DFT results

short-circuited Au(111)/Hf0.5Zr0.5O2(001)/Au(111) capacitor with a polar Pca2_1 film, 8 cation planes thick, ordered alloy, fcc Au strained to fit the film, abrupt single-domain model, polarization counted from cubic fluorite, polarized from bottom to top, with one O moved from the film's outermost layer into the electrode at the top interface, one per 79 Å², neutral cell / PBEsol with a finer k-mesh on r2SCAN+rVV10 geometries (remark: the same calculation in r2SCAN+rVV10 missed its lab check; an electrode reconstructed; the defect may be spread over several sites) / energy to transfer that O atom into the electrode: 3.49 eV